orthorhombic Mo3Pt5 (Pbam) by LDA (remark: doubtful: it includes the strain energy of another functional's geometry) → total energy with respect to the P4/mmm structure 99.72 meV/atom
FeIr4Cd3 (P4/mmm) by GGA-PBEsol (remark: without LO-TO splitting) → highest-frequency Γ mode without LO–TO splitting 238 cm-1